DFT results

Crystal	Space group	Theory	Remark	E_f [eV per atom]
NbTiN2	P-3m1	AM05	doubtful: it includes the strain energy of another functional's geometry	-1.51
AlGa2As2Sb	I-4m2	DFT (LDA)	doubtful: it includes the strain energy of another functional's geometry	-0.28